Calculated properties

the (210) Nb3Te surface [Pm-3n, no. 223] was studied in DFT (LDA), where its work function equals 4.2 eV.
Within DFT (LDA), the (112) surface of LaPdIn2 [Cmcm] is found to have a work function of 3.9 eV.
Within DFT-r2SCAN, the (210) ScNiB2 surface [Pnma, no. 62] (spin-restricted) is found to have a work function of 3.7 eV.
the (310) Pd3Pb2As surface [Cmc21, no. 36] was studied in DFT-r2SCAN, where its work function equals 4.2 eV.
the (201) GdNiSb2 surface [P4/nmm, no. 129] was studied in DFT-r2SCAN, where its work function equals 4.4 eV.
the (21-32) BaPd3Ag2 surface [P6/mmm, no. 191] was studied in DFT-r2SCAN, where its work function equals 3.8 eV.
Within DFT-r2SCAN, the (10-11) C40 tantalum disilicide surface is found to have a work function of 4.7 eV. In experiments on TaSi2 (P6222), the work function is 4.71 eV (298 K).
The (111) surface of GdCoGa2 [Cmmm] was studied in DFT-r2SCAN, where its work function equals 3.8 eV.